tetragonal VPt8 [I4/mmm, No. 139] by r2SCAN+rVV10 -> formation energy from the elements -0.3 eV per atom
rhombohedral Sc3CF3 [R-3, No. 148], two-dimensional crystal, 2-layer stack by r2SCAN+D3(BJ) -> average nearest-neighbor distance 2.170 Å, thickness excluding van der Waals radii 11.53 Å, mean layer spacing 6.710 Å
SrCa2Zn3 [P4/mmm] by HSE -> DOS near E_F (about ±0.2 eV) 0.616 states/eV per atom
monoclinic Na2Ga2O2SSe [Pm, No. 6] by M11 -> computed largest E_g near the Fermi energy 7.877 eV, computed energy gap between occupied and unoccupied states 7.877 eV
β-gallium(II) selenide [P63/mmc, No. 194], Ti at the Ga position, 1 out of 16 by rVV10 -> net μ_spin per cell 1 μB, maximum atom-resolved spin moment 0.688 μB
monoclinic Co4PdNi3(010) surface [C2/m, No. 12], 6.3 Å thick layer by r²SCAN -> E_surf 2.2 J/m²
RuCo2Al, slab cut parallel to the (110) plane, thickness ≈ 8 Å by HSEsol -> computed band-gap energy 0.0 eV
trigonal Hf4S4Se3Te [P3m1, No. 156], As at the S position (site 1 of 4), 1 out of 12 by TPSS -> DOS near E_F (about ±0.4 eV) 0.208 states/eV per atom